Calculated properties

## AgScTe2 (P4/mmm), at 1 GPa
DFT (PBEsol) results
remark: doubtful: it includes the strain energy of another functional's geometry
enthalpy difference with respect to the P-4m2 structure: -112.9 meV/atom